r²SCAN+rVV10 predicts that an isolated slab with 6 metal-atom layers built from bulk P21/c ZrO2 in the (001) orientation (2 O_ads (peroxide)/27 Å² on each face) (remark: not checked against measurements) has a surface stress f along the 5.13 Å cell axis (f > 0 for tension) of -0.86 N/m, a surface stress f_⊥ (perpendicular to the 5.13 Å cell edge, positive for tension) of 2.69 N/m and an absolute off-diagonal component of the surface stress tensor, with one axis along the 5.13 Å cell edge of 2.28 N/m.
transition-state theory on r²SCAN+rVV10 predicts that the reaction MoCl5 → MoCl4* + Cl* at a full inhibitor layer of (dimethylamino)trimethylsilane (bound by SiMe3(NMe2) + H* → SiC3H9* + C2H7N; 3.9 per nm²) on a-Ta2O5 with an OH site density of 4.7 sites/nm² (1.27 nm² supercell, gas pressure 10 Pa) (remark: not checked against measurements; from a constrained structure, not a true saddle; includes a rearrangement of the surface; one patch of a glass that a learned potential made; the final products' energy is unknown; the slab has a lower form; with estimated vibrations) has a common logarithm of the net per-site reaction rate in s⁻¹ at 250 °C, competition from other reactions ignored of -27.3, a common logarithm of the net per-site reaction rate in s⁻¹ at 400 °C, competition from other reactions ignored of -21.2 and a common logarithm of the net per-site reaction rate in s⁻¹ at 550 °C, competition from other reactions ignored of -17.3.
ωB97M-V/SMD//B3LYP-D4 with no outer waters gives the monocation [Ru(CH3N5)2(OH)2(H2O)2]⁺ in water solution (octahedral, doublet, ligand bound by 2 ring N, protonated at ring N ×2; ligand, in any protonation state: 5-aminotetrazolate) a Ru–N(ring) Wiberg bond index of 0.38, a Ru-OH bond order (Wiberg) of 0.65 and a Wiberg bond order between Ru and coordinated water of 0.26.
scalar-relativistic CCSD(T) predicts that an isolated neutral Al–Se atom pair (lowest electronic state found, classical scattering, repulsive part of the potential, vs. center-of-mass energy) (remark: not checked against measurements; the basis may hold a barely bound electron too tightly) has a transport cross-section σ_tr at E = 1000 eV of 0.952 Å² and a transport cross-section σ_tr at E = 3000 eV of 0.436 Å².